## monoclinic HfO2 (P21/c), Ag on Hf's site, net spin 0 μB at charge -1 and 1 μB at charge -2
HSE06 + one-dimensional multiphonon theory results
remark: the host also self-traps holes; other routes probably dominate; such values missed their lab check badly, and real capture can be far faster
direct multiphonon capture cross-section at 300 K (hole capture at charge -2): 2.2e-16 cm²
direct multiphonon capture cross-section at 150 K (hole capture at charge -2): 1.2e-16 cm²
direct multiphonon capture cross-section at 450 K (hole capture at charge -2): 4.6e-16 cm²
direct multiphonon capture coefficient at 300 K (hole capture at charge -2): 1.4e-09 cm³/s
activation energy of the capture cross-section near 300 K (hole capture at charge -2): 0.04 eV

## third intermediate in the aqueous cleavage of the Si-N bond of Si(NHSiH3)2F-NHSiH3 (a cluster model of silicon nitride) by water (helped by NH4⁺), 3 further explicit waters, etchant at 1 mol/L, associative path; at this point: adduct
ωB97M-V/SMD//B3LYP-D4 results
Si-N Wiberg bond order (bond to the leaving group): 0.81
intrinsic atomic orbital charge on the central Si: 1.79 e
intrinsic atomic orbital charge on the leaving N: -1.17 e
Si-O Wiberg bond order (new bond): 0.45